| compound | symmetry | system | theory | remark | result |
|---|---|---|---|---|---|
| carbon at the coincidence-lattice interface between the (001) faces of Mo and TiN | - | interfacial solute density of one atom per 0.79 nm², 8:9 surface cells in coincidence at 45°, TiN side strained by -0.7% and -0.7% | RPBE | not checked against measurements; an idealized interface, with no sites tried inside the TiN | minimum segregation energy over all sites, relative to an interstitial site in bulk Mo (negative if bound) -2.05 eV |
| initially bare Si0.5Ge0.5(100), with buckled dimers (p(2×2)), after adsorbing 6.5 HCl per nm² | - | surface area of 1.23 nm² per cell | r²SCAN+rVV10 | a rebuilt layer, which a real surface needn't reach; from a provisional projection; one random arrangement of the alloy | mean ICOHP in the unmodified structure for the back bonds to Ge that remain intact when surface Si binds 3 added Cl and is lifted -5.12 eV; mean ICOHP of unbroken Si–Ge backbonds after surface modification (lifted surface Si bound to 3 added Cl) -5.66 eV |
| zinc-blende boron monoarsenide | - | Sb_B defect | DD-RSH-CAM | a further charge may be stable | highest stable charge state 2 e; minimum stable charge state 0.00 e |
| OH-terminated amorphous Al2O3 (7.2 OH nm⁻²) | - | full inhibitor layer of (tert-butyl)(dimethylamino)dimethylsilane (bound by SiMe2(tBu)(NMe2) + H* → SiC6H15* + C2H7N), 1.11 nm² supercell, coverage of 1.8 molecules/nm² | HSE06-D3(BJ)//r²SCAN+rVV10 | r2SCAN+rVV10 missed its lab check on layers' densities and losses; one patch of a glass that a learned potential made; the slab has a lower form; this layer may not form | average energy change of the reaction per molecule -1.34 eV; reaction energy for refilling the vacancy left by the most weakly bound molecule -1.29 eV |
| gallium(III) antimonide | F-43m | intrinsic-type stacking fault on the (111) plane | LDA on r²SCAN geometries | - | fault-induced potential step ΔV (electron potential energy), crossing towards the cation face -0.021 eV |
| N at a subsurface interstitial site of Mo(110) | - | 10.7 N/nm² adlayer (6 per cell), weakest-bound atom placed in its most stable position 2.15 to 4.3 Å beneath the surface, all others adsorbed | rev-vdW-DF2 | a whole plane shifted sideways, so it may depend on the slab's size | h_N above the clean-surface top atomic plane -3.17 angstrom; minimum N–Mo interatomic distance 1.99 angstrom; d(N–N) to the nearest other atom of the adlayer 4.69 angstrom; Bader effective charge of N -1.44 e |
| free-standing slab model of the (101) surface of polar orthorhombic Pmn2_1 HfO2 containing 6 cation layers | - | per 26 Å² surface cell, 1 O replaced with F on the negative polar face and as many F⁻ added to the positive one, axes of the 3.4 × 5.1 × 3.8 Å cell | one-shot HSE06 on r²SCAN+rVV10 orbitals and geometries | not checked against measurements; includes the effect of the field from its faces' net charge; it may have no barrier to the lower form; only metastable | excess energy normalised to surface area, averaged over both sides, taking the crystal and free HF and H2O at 0 K as zero 1.148 J/m²; relative energy ΔE with the bulk m-phase (P21/c) and isolated HF and H2O at 0 K as reference states 448.4 meV per cation |
| c-boron nitride | - | Hf_B defect, [defect] = 1×10²⁰ cm⁻³, q = +1, ignoring scattering from mobile carriers | PBEsol (partly with r²SCAN force constants) + T-matrix and Boltzmann transport | the same calculation in r2SCAN missed its lab check on dopants that give free carriers; from a small supercell, whose images affect the defect strongly | avg. phonon-defect scattering rate (ΔM only, f = 3 THz) 9.2 ns⁻¹; avg. phonon-defect scattering rate (ΔM only, f = 4 THz) 79 ns⁻¹; avg. phonon-defect scattering rate (ΔM only, f = 6 THz) 550 ns⁻¹; avg. phonon-defect scattering rate (ΔM only, f = 8 THz) 110 ns⁻¹; avg. phonon-defect scattering rate (ΔM only, f = 12 THz) 54 ns⁻¹; avg. phonon-defect scattering rate (ΔM only, f = 16 THz) 58 ns⁻¹ |
| a-InGaZnO (In:Ga:Zn = 2:1:1) | - | O atom (bonded to 2 In and 2 Zn; 2.83 Å from the defect) at interstitial H (charge +1; as a hydroxyl; nearest metals Zn at 2.5 Å, In at 2.5 Å, In at 2.6 Å, Ga at 2.7 Å and In at 3.1 Å) | r2SCAN | not checked against measurements; a learned potential made the glass; without the cell's charged background, about 0.2 eV higher per unit of positive charge; with the core hole its sign may differ | O 1s binding energy shift without final-state effects, relative to the O average in the defect-free film -0.02 eV; initial-state O 1s core-level binding energy shift relative to the same atom in the defect-free structure -0.11 eV |
| clean Co(0001) surface | - | N atom (bonded to 3 Co of the surface) of reacted NF3 (split into N (on Co) and 3 × F (on Co)), adsorbed at a surface density of 1.19 × 10¹⁴ per cm² | r²SCAN on r²SCAN+rVV10 geometries | other products may be lower | Q_Bader of N (ground state) -0.93 e; Q_Bader of N (final state, incl. core-hole charge) -1.01 e; m_spin at the N site (ground state) 0.10 Bohr magnetons; local spin magnetic moment on N in the core-hole state 0.25 Bohr magnetons; number of electrons gained by the adsorbate on core-hole formation from Bader analysis, which overestimates the charge transfer 1.08 |
| aqueous cleavage of the Si-O bond of Si(OH)3-OH by H2O2 (keeping its O-O bond) | - | 3 additional explicit water molecules, 1 M etchant, associative mechanism | ωB97M-V/C-PCM//B3LYP-D4 | this method missed its lab check | Gibbs energy of activation at 25 °C taken as the largest increase from the reactants or any preceding minimum 78.2 kJ mol⁻¹; log10 of the Eyring rate constant per bond (s⁻¹) at 25 °C and 1 M etchant -0.9 |
| gas-phase reaction Ru(C6H6)(chd) → Ru(chd) + C6H6 | - | chd: 1,3-cyclohexadiene | ωB97M(2)//PBE0-D3(BJ) | not checked against measurements; far from the other functionals | bond strength as the dissociation enthalpy at T = 298 K 354.4 kJ mol⁻¹ |
| H_i in a-In-Zn-O (In:Zn = 1:2) | - | mean across O sites with 4 Zn in the first coordination shell | r2SCAN | a learned potential made the glass; not checked against measurements | energy referenced to the average over O sites, charge +1 -0.02 eV |
| interface between fcc Ir(111) and CsCl-type RuAl(110) | - | bottom layer first, 15 lower to 8 upper surface cells, strain at most 1.7%, close-packed rows parallel | PBEsol + Landauer transport | the same calculation in r2SCAN missed its lab check on sharp joins of pure metals; an idealized interface | areal resistance 1.05 fΩ m²; mean electron reflectance for upward incidence from the lower Ir 68.3 %; mean interface reflection probability for electrons from the upper RuAl 56.6 %; Landauer conductance per unit area 0.5945 ×10¹⁵ S/m² |
| H_i in a-In-Zn-O (In:Zn = 1:3) | - | - | HSE06 (relaxed in HSE06) | a learned potential made the glass; probably too shallow; leaves out levels buried in the valence band; some of its traps are shallow in r2SCAN, and may ionise in a larger cell | inter-site standard deviation of the occupied Kohn-Sham eigenvalue of H, charge -1 0.22 eV |
| HfOsGe | P-62m | - | r2SCAN | - | lattice constant a 6.689 angstrom; unit-cell parameter c 3.784 angstrom |
| β-phase Ga2O3 (010) facet with a hydroxyl layer of 5.8 terminally bound and 5.8 bridge-bonded OH per nm² | - | Ga atom (in C2H6Ga; bonded to 2 C, and to 2 O of the surface) of the adsorbed product of the step O-H* + GaMe3 → O-GaMe2* + CH4, adsorbed at a surface density of 0.73 × 10¹⁴ per cm² | r²SCAN on r²SCAN+rVV10 geometries | the product may have lower forms | Q_Bader of Ga (ground state) 1.50 e; Q_Bader of Ga (final state, incl. core-hole charge) 1.82 e; number of electrons gained by the adsorbate on core-hole formation from Bader analysis, which overestimates the charge transfer 0.27 |
| monoclinic ZrO2 | P21/c | C on O's site next to a vacancy of O, charge +1, spin 1/2, on the O site with 4 Zr at a mean 2.21 Å and the O site with 3 Zr at a mean 2.09 Å, about C1 symmetry, nucleus: O with 3 Zr at 2.06 to 2.14 Å, 4.44 Å from the atom with the most spin | HSE06 | this charge is never the stable one | ¹⁷O HFC principal value Aii (lowest in magnitude) -7.45 MHz; intermediate-magnitude principal value of the ¹⁷O hyperfine tensor -7.50 MHz; ¹⁷O A-tensor eigenvalue of largest magnitude -15.7 MHz; core correction A1c to the ¹⁷O Fermi-contact hyperfine coupling 2.12 MHz |
| gas-phase ion-pair formation e⁻ + InMe2(iPr) → InMe(iPr)⁺ + CH3⁻ + e⁻ | - | - | PBE0-D3(BJ)//ωB97X-D3(BJ) | not checked against measurements | thermochemical reaction threshold ΔE(0 K) 8.29 eV |
| diffusion of the Si self-interstitial along the (101) twin boundary in C54 TiSi2 | - | cell setting with a < b < c | r2SCAN | not checked against measurements | barrier height for diffusive migration along [010] 0.42 eV |
| beryllium-doped InAs (F-43m) with a dopant concentration of 2.8×10²⁰ atoms/cm³ (1.56% of the indium replaced) | - | periodic impurity array (q = 0), undoped r2SCAN+rVV10 latt. params., w/o SOC | LAK on r²SCAN geometries | not checked against measurements | scattering potential of the dopant for valence band holes (product of cell volume and r.m.s. matrix element, wave vector change 0.45 Å⁻¹, 0.17 eV from the band edge) 18 eV Å³ |
| F⁺ fragment ion production via e⁻ + CFBrI → CBrI + F⁺ + 2e⁻ in the gas phase | - | - | PBE0-D3(BJ)//ωB97X-D3(BJ) | not checked against measurements | thermochemical reaction threshold ΔE(0 K) 21.84 eV |
| amorphous SiO2 of low density | - | one Ne atom, at one cell's lowest site, centred 2.91 Å from the nearest atom of the undisturbed glass, closest contact Ne to O 2.93 Å | rev-vdW-DF2 on r²SCAN+rVV10 geometries | not checked against measurements; the glass is a bond-switching model | insertion energy (from the gas phase, negative when bound) -0.07 eV |
| polar Pca2₁ HfO2 with cation-site fractions of 3.12% Ba and 6.25% Nb | - | σ = 0, Hf29Nb2BaO64 SQS (one configuration), monodomain, direction 1 = longest axis, direction 3 = +P defined from the fluorite structure | PBEsol | not checked against measurements | stiffness coefficient C44 85 GPa; stiffness coefficient C55 85 GPa; stiffness coefficient C66 123 GPa |
| solid Ru(C6H8)(C6H6) (C6H8 has SMILES C1=CCCC=C1) | - | crystal of discrete molecules, P212121, 4 f.u. per primitive cell | r²SCAN+rVV10//rev-vdW-DF2 | the same calculation in rev-vdW-DF2 missed its lab check on differences between like compounds | energy of sublimation in the static-lattice approximation 107.2 kJ mol⁻¹; enthalpy change on sublimation at 298 K 101.2 kJ mol⁻¹ |
| the aqueous equilibrium C5H6N⁺ ⇌ C5H5N + H⁺ | - | ligand, in any protonation state: pyridine | LC-ωPBE-D3(BJ)/SMD//B3LYP-D4 with no outer waters and a literature proton hydration energy | the same calculation in ωB97M-V/SMD missed its lab check; the method's mean absolute error on like measurements is 3.8 log units | pKa (25 °C) 6.4 |
| CuAl2 | I4/mcm | free-standing 0.83 nm diameter [001] nanowire, 18 atoms per repeat, as Al12Cu6, 300 K, current along the wire | r2SCAN | not checked against measurements | ballistic conductance 3.40 G₀; ballistic conductance per unit cross-sectional area 0.489 ×10¹⁵ S/m²; ballistic G/A as a fraction of the bulk value 0.438; relative conductivity σ/σ_bulk (constant-τ approximation, same τ for both) 0.239 |
| gas-phase ion-pair formation e⁻ + Ti(iPr)(OMe)3 → Ti(OMe)3⁺ + iPr⁻ + e⁻ | - | - | r²SCAN-D4//ωB97X-D3(BJ) | not checked against measurements | thermochemical reaction threshold ΔE(0 K) 8.92 eV |
| Cl⁺ fragment ion production via e⁻ + HfCl3(NCO) → HfCl2(NCO) + Cl⁺ + 2e⁻ in the gas phase | - | - | PBE0-D3(BJ)//ωB97X-D3(BJ) | not checked against measurements | thermochemical reaction threshold ΔE(0 K) 18.20 eV |
| amorphous InGaZnO4 with a surface OH density of 6.9 nm⁻² | - | F atom (bonded to Si, and to In of the surface) of intact adsorbed SiF4, adsorbed at a surface density of 0.86 × 10¹⁴ per cm² | r²SCAN ΔSCF on r²SCAN+rVV10 geometries | its lab check passed, but had no case like this; one small patch, and a learned potential made the glass; the surface is metastable, as it has a lower form; a bond of the surface opens | F 1s XPS binding energy referred to the vacuum level of the surface before adsorption and calibrated to a single measured peak 690.39 eV |
| Cl-terminated Si(100)-(2×1) (one Cl per dimer atom) | - | etch step (*Si)2(*SiCl)SiCl + CF2(g) → (*Si)(*SiCl)SiCl-CF2-*Si (CF2 inserting into the Si-Si back bond), simulation cell of 1.18 nm² | transition-state theory on r²SCAN+rVV10 | this method missed its lab check on barriers | log10 of the rate of passage through the TS in s⁻¹ per free site from the gas-phase reactant at 1 Torr and 25 °C -3.5; log10 of the rate of passage through the TS in s⁻¹ per free site from the gas-phase reactant at 1 Torr and 250 °C -1.8; log10 of the rate of passage through the TS in s⁻¹ per free site from the gas-phase reactant at 1 Torr and 600 °C -0.7; log10 of the elementary-step rate constant in s⁻¹ from the adsorbed state at T = 25 °C 4.8 |
| Σ73 (11 -3 4)[11-2] symmetric tilt grain boundary in bcc W | - | - | r2SCAN | this method missed its lab check | specific grain boundary energy 2.759 J/m²; excess volume per unit interface area 0.31 angstrom |